DFT results

compound; symmetry; functional; least direct gap in r2SCAN, from whose bands the model starts [eV]
GaO3Si; P-31m, No. 162; DFT-r2SCAN; 4.63